compound	system	method	quadrupole coupling eQVzz/h of ²⁷Al [MHz]	net spin on the atom (in its Voronoi cell) [electrons]
AlN	Mg–Mg complex (Mg(Al)–Mg(Al)), charge 0, spin 1, about Cs symmetry, nucleus: Al with 4 N at 1.86 to 1.90 Å, 1.87 Å from the atom with the most spin, mean of 2 alike	r²SCAN on HSE06 geometries	4.28	-0.005
corundum (Al2O3)	La–vacancy complex (La(Al)–V(O)), charge -1, spin 1/2, about C1 symmetry, nucleus: Al with 5 O at 1.87 to 2.06 Å, 2.96 Å from the atom with the most spin	PBEsol on HSE06 geometries	-8.57	0.019